Computed values

According to DFT (r2SCAN), an Al substitutional on Ge (Al_Ge) (next to 3 Ge and 1 Sn) in Sn7Ge4Si3 (space group Cm) (1 out of 12) has a density of states within about 0.4 eV of the Fermi energy of 0.110 states/eV per atom.